According to PBE, SnZrPb2O6 (space group P4mm, #99) has a volume per atom of 14.6 Å³ per atom.
According to r2SCAN, PdAuSi2 (space group Cmcm, #63) has a DOS near E_F (about ±0.2 eV) of 0.393 states/eV per atom.